DFT results

[LAK on r2SCAN geometries] low-density a-InGaZnO4 model with ρ = 5.53 g·cm⁻³, O atom (bonded to 1 In, 1 Ga and 1 Zn at 1.85 to 2.09 Å), pristine, quenched model 2 (remark: such values missed their lab check; a learned potential made the glass): quadrupole coupling C_Q of ¹⁷O = 4.08 MHz